DFT results

- alpha-GeS, shear strain of +1.8% between the [010] and [001] directions: HSE06 (remark: doubtful) extinction coefficient at 589 nm 0.025
- Mn5Co in P-62m, no. 189, shear strain of +4.5% between the [0001] and [11-20] directions: PBEsol (remark: doubtful: two programs disagree under PBEsol) extinction coefficient at 589 nm 6.111, refractive index at 193 nm 0.888, extinction coefficient at 193 nm 2.076
- GeAsS3 in C2/m, no. 12: B3PW91 (remark: doubtful) extinction coefficient at 589 nm 0.000
- W2Si in P-31m, no. 162: r²SCAN (remark: doubtful: two programs disagree under PBEsol) extinction coefficient at 589 nm 2.336
- In4Al2Sb3As3 in P-4m2, no. 115, (001) biaxial strain, ε∥ = +2.4%, ε⊥ = 0: M08-HX (remark: doubtful) extinction coefficient at 589 nm 0.000
- Cu4Al in P213, no. 198, biaxial ε∥ = +3%, (001) plane: r²SCAN (remark: doubtful) extinction coefficient at 589 nm 4.141
- CuCd2GaTe4 in Pmn21, no. 31: evGW@r²SCAN (remark: doubtful) extinction coefficient at 589 nm 0.308
- Ti2TaMoS8 in Pmm2: rev-vdW-DF2 (remark: doubtful) extinction coefficient at 589 nm 0.906
- Cr in Im-3m, -1% biaxial strain in the (001) plane: PBEsol (remark: doubtful: two programs disagree under PBEsol) extinction coefficient at 589 nm 4.188, extinction coefficient at 193 nm 1.965
- CuCd2GaS4 in Pmn21, on the lattice of CuCd2GaSe4: PBEsol (remark: doubtful) extinction coefficient at 589 nm 0.652
- CuCd2GaSe4 in Pmn21, no. 31: evGW@r²SCAN (remark: doubtful) extinction coefficient at 589 nm 0.238
- Cd2HgSSe2 in P-3m1, no. 164: PBEsol (remark: doubtful: two programs disagree under PBEsol) extinction coefficient at 589 nm 0.779
- Lu2S3 in Pnma, on the lattice of Sb2S3: rev-vdW-DF2 (remark: doubtful) extinction coefficient at 589 nm 0.128
- ordered AgCNTe0.75S0.25 in Pm, no. 6, biaxial ε∥ = +4.5%, (001) plane: Hartree-Fock (remark: doubtful) extinction coefficient at 589 nm 0.000
- Li4CdN2 in C2/m, no. 12, biaxial ε∥ = +2.4%, (0001) plane: HSE06 (remark: doubtful) extinction coefficient at 589 nm 0.000
- Sr2Ca2AsBiO in I4mm, no. 107, biaxial ε∥ = +1.5%, (110) plane: PBEsol (remark: doubtful) extinction coefficient at 589 nm 0.929
- Pb2FeTaO6 in P4/mmm, no. 123, biaxial ε∥ = -3.6%, (110) plane: r²SCAN (remark: not the ground state; doubtful: two programs disagree under PBEsol) extinction coefficient at 589 nm 0.054
- Y4SnGeSe2 in P2/m: PBEsol (remark: doubtful: two programs disagree under PBEsol) extinction coefficient at 589 nm 2.199
- VNbGe2 in P-6m2, no. 187, pressure: 5 GPa: PBEsol (remark: doubtful) extinction coefficient at 589 nm 2.151
- Pb3CdSe4 in Amm2, at 1 GPa: r²SCAN+rVV10 (remark: doubtful) extinction coefficient at 589 nm 1.608
- In2GaP2As in Immm, at 5 GPa: r²SCAN (remark: doubtful) extinction coefficient at 589 nm 1.642
- Ir8Ni in I4/mmm, no. 139: r²SCAN (remark: doubtful: two programs disagree under PBEsol) extinction coefficient at 589 nm 5.748, extinction coefficient at 193 nm 2.019
- Ga3SbSe2Te4 in Pm, no. 6: Hartree-Fock (remark: doubtful) extinction coefficient at 589 nm 0.000
- ordered InMo0.5W0.5N3 in R3, no. 146: r²SCAN (remark: doubtful: two programs disagree under PBEsol) extinction coefficient at 589 nm 0.244